Calculated properties

[RPBE//rev-vdW-DF2] FeB-type titanium monoboride (remark: not checked against measurements): enthalpy of formation at 298 K (harmonic approximation) = -0.833 eV per atom
[B2GP-PLYP-D3(BJ)//ωB97X-D3(BJ)] gas-phase dissociation c-C4H7F → C4H6F (SMILES F[C]1CCC1) + H, parent molecule: fluorocyclobutane (remark: not checked against measurements): bond strength (BDE, 0 K) = 4.14 eV